formula; symmetry; functional; energy of formation [eV per atom]
Sc3Mn2RuGe3; Amm2, No. 38; DFT (r2SCAN); -0.74
Gd2HgC2; C2/c, No. 15; DFT (r2SCAN); -0.43
CaPt2Au3; P6/mmm, No. 191; DFT (r2SCAN); -0.44
Zr4Al11Ge; Pmmm, No. 47; DFT (r2SCAN); -0.50